DFT results

adsorbate-free Co(0001), surface Co atom (bonded to 9 Co, and to C and Al of the adsorbate; 0.1 Å above the adsorbate-free surface's top heavy atom) beside intact adsorbed AlMe2Cl, adsorption density 1.19 nm⁻²
functional: RPBE ΔSCF on r2SCAN+rVV10 geometries
remark: its lab check passed, but had no case like this; partly dissociated, with a bond stretched by over 18%; at best metastable, as a reacted form is lower; about the mean of a spin-split line
Co 2p3/2 chemical shift referenced to the substrate's own Co 2p3/2 line: -0.01 eV